Task: estimate the DFT-r2SCAN result for AgCuOsCl₆ (silver copper osmium chloride) in P3̄1c, No. 163.
Answer: silver electric field gradient (V_zz) -1.97 ×10²¹ V/m², quadrupole asymmetry parameter for silver 0.00, copper electric field gradient (V_zz) 0.87 ×10²¹ V/m², quadrupole asymmetry parameter for copper 0.00, magnitude of e²qQ/h at the Cu site 4.62 MHz and maximum copper nuclear quadrupole resonance (NQR) frequency 2.31 MHz